{"compound": "FrO2Y (11-20) surface", "space_group": "P63/mmc", "system": "8.9 Å thick layer", "method": "HISS", "valence band maximum below the vacuum level [eV]": 3.75}